Within r2SCAN meta-GGA, substitutional Al on the W site in amorphous W64B20N16 (average over sites) (remark: not checked against measurements; a learned potential made the glass; other atoms move most in some hops; only 2 sites gave a value; sites were chosen for an easy hop of the host's atom) is found to have an Ea(vacancy hop) − Ea(W self-hop), from barrier difference minus vacancy binding of -0.91 eV.